Simulation summary

SiH(CH3)3 on the (110) surface of molybdenum precovered with 4.5 N(CH3)2 species per nm², lateral cell area: 1.12 nm²; rev-vdW-DF2; q_ads (Bader): -0.01 e; adsorption-induced work function change: 0.14 eV; harmonic ν_max of the adsorbate: 3015 1/cm
atomic hydrogen bound to Rh(211) in the presence of 1.7 preadsorbed Cp ligands per nm², lateral cell area: 1.78 nm²; rev-vdW-DF2 (remark: the search may have missed a lower arrangement of the layer); q_ads (Bader): -0.20 e; adsorption-induced work function change: 0.04 eV; harmonic ν_max of the adsorbate: 1292 1/cm
NH3 on the (0001) surface of ruthenium precovered with 5.9 C2H5 species per nm², lateral cell area: 1.02 nm²; rev-vdW-DF2; q_ads (Bader): 0.12 e; adsorption-induced work function change: -0.35 eV; harmonic ν_max of the adsorbate: 3445 1/cm
SiH4 on tetragonal MoSi2(112), Si-terminated, precovered with C6H6 (1.8 nm⁻²), lateral cell area: 1.65 nm²; rev-vdW-DF2; q_ads (Bader): -0.02 e; adsorption-induced work function change: 0.01 eV; harmonic ν_max of the adsorbate: 2166 1/cm
SiH3 adsorbed on Si-terminated PtSi(011) (axes b < a < c) precovered with 6.3 Cl per nm², 1.58 nm² cell; rev-vdW-DF2 (remark: the surface itself rearranges); q_ads (Bader): 0.39 e; adsorption-induced work function change: -0.03 eV; harmonic ν_max of the adsorbate: 2207 1/cm
monatomic hydrogen adsorbed on the (110) facet of RhAl terminated by both Al and Rh after adsorption of 15.8 rhodium atoms per square nanometer, lateral cell area: 1.01 nm²; rev-vdW-DF2; q_ads (Bader): -0.16 e; adsorption-induced work function change: 0.01 eV; harmonic ν_max of the adsorbate: 1071 1/cm
CHCHCCH_ads on iridium (100); rev-vdW-DF2; q_ads (Bader): -0.55 e; work-function difference between the surface with and without the adsorbate, one adsorbate per 1.19 nm²: -0.58 eV; harmonic ν_max of the adsorbate: 3007 1/cm
SiH3SiH2 adsorbed on Si-terminated IrSi(011) (axes b < a < c) precovered with 4.4 PF3 per nm², lateral cell area: 1.57 nm²; rev-vdW-DF2 (remark: the surface itself rearranges; a bond is so stretched that an adsorbate may be little more than its pieces); q_ads (Bader): 0.88 e; adsorption-induced work function change: -0.23 eV; harmonic ν_max of the adsorbate: 2309 1/cm